{"formula": "hafnium titanate (HfTiO4)", "sg": "P1, #1", "xc": "r2SCAN", "computed minimum direct energy gap [eV]": 3.40, "computed energy gap including spin-orbit interaction [eV]": 3.40, "observed": "HfTiO4 (orthorhombic, Pbcn): optical gap = 3.42 eV (nanostructure, nanocrystalline sputtered film, allowed indirect transition, optical transmission)"}
{"formula": "Ti4Nb2In", "sg": "C2/m", "xc": "r2SCAN", "mean Bader effective charge QB of Ti [e]": 0.61, "mean Bader effective charge QB of Nb [e]": -0.62, "mean Bader effective charge QB of In [e]": -1.21}
{"formula": "MoNa2F8", "sg": "P1, #1", "xc": "r2SCAN", "electron density-of-states effective mass [m₀]": 9.6, "effective density of states in the conduction band at 300 K [per cm³]": 7.5e+20, "ΔE to next CB [eV]": 1.77, "valence-band density-of-states effective mass [m₀]": 32, "hole effective density of states (Nv) at 300 K [per cm³]": 4.6e+21, "splitting of the top two valence bands [eV]": 0.09}
{"formula": "NbCu2KSe4", "sg": "Ama2, #40", "xc": "HSE06", "computed minimum direct energy gap [eV]": 2.24, "computed energy gap including spin-orbit interaction [eV]": 2.21}
{"formula": "Hf4CoAuP2", "sg": "Pm", "xc": "r2SCAN", "E_form [eV/atom]": -0.90}
{"formula": "AgAuBr2", "sg": "C2/m", "xc": "r2SCAN+rVV10", "average volume per atom [Å^3/atom]": 27.0}
{"formula": "Pd3Pt7", "sg": "C2/m", "xc": "r2SCAN", "density of states at the Fermi energy [per eV per atom]": 1.62}
{"formula": "NpO5Se", "sg": "P21/m, #11", "xc": "r2SCAN+rVV10", "net magnetization [μ_B/atom]": 0.00}
{"formula": "MnTl2Br3F", "sg": "Immm, #71", "xc": "r2SCAN+U+rVV10", "magnitude of ms(Mn) with SOC [μB]": 4.09}
{"formula": "AcRhB2O6", "sg": "R-3, #148", "xc": "r2SCAN", "average volume per atom [Å^3/atom]": 11.8}
{"formula": "Ga4CO4", "sg": "Cmc21, #36", "xc": "r2SCAN shifted to the HSE06 gap", "static refractive index n(0)": 1.89, "electronic contribution to the dielectric constant": 3.58, "refractive index n (λ = 589 nm)": 1.93, "Δn(λ → ∞)": 0.045, "birefringence at 589 nm": 0.045, "Abbe number (νd)": 31}
{"formula": "C16H28N2NiO10S4", "sg": "P-1, #2", "xc": "r2SCAN+rVV10", "minimum H–O interatomic distance [Å]": 0.97, "minimum N–H interatomic distance [Å]": 1.04, "minimum H–C interatomic distance [Å]": 1.09, "minimum C–O interatomic distance [Å]": 1.22, "minimum C–S interatomic distance [Å]": 1.71, "minimum Ni–S interatomic distance [Å]": 2.16}
{"formula": "CuTeSCl", "sg": "P21/c, #14", "xc": "r2SCAN+rVV10", "minimum Cu–S interatomic distance [Å]": 2.24, "minimum Cu–Cl interatomic distance [Å]": 2.30, "minimum Te–S interatomic distance [Å]": 2.40}
{"formula": "IrZr8", "sg": "I4/mmm, #139", "xc": "r2SCAN", "bulk modulus B0 [GPa]": 104}
{"formula": "RuNa4H6", "sg": "R-3c, #167", "xc": "r2SCAN shifted to the HSE06 gap", "no(589 nm)": 1.90, "refractive index nc at 589 nm": 1.91}
{"formula": "Ga3Zn2Sr3", "sg": "Cmcm, #63", "xc": "r2SCAN", "Zn 3d PDOS per atom integrated over occupied states": 10, "normalized first moment of the occupied Zn 3d projected density of states about EF [eV]": -7.26, "Ga 4s PDOS per atom integrated over occupied states": 1.5, "normalized first moment of the occupied Ga 4s projected density of states about EF [eV]": -5.96, "Ga 4p PDOS per atom integrated over occupied states": 3.1, "normalized first moment of the occupied Ga 4p projected density of states about EF [eV]": -1.59}